Simulation summary

SrAl₂Si₂ (No. 164) by PBE+D3 => average volume per atom 22 A^3/atom
2H-SnS₂, +3% biaxial strain in the (0001) plane by PBEsol+D3 => average volume per atom 22 A^3/atom